clean W(110) surface, surface W atom (bonded to 10 W, and to O and C of the adsorbate; 0.1 Å above the adsorbate-free surface's top heavy atom; one of 3 alike) beside intact adsorbed W(CO)6, θ = 0.88 nm⁻² / r²SCAN+rVV10 (remark: partly dissociated, with a bond stretched by over 18%; at best metastable, as a reacted form is lower) / shortest W–W bond length: 2.68 Å / longest W–W bond: 3.34 Å / surface–adsorbate W–O bond length: 2.10 Å / surface–adsorbate W–C bond length: 2.29 Å